Calculated properties

hybrid DFT (HSE06) run on Hg₂SbTe₄Tl (space group R3̄m) finished: calculated E_g = 0.45 eV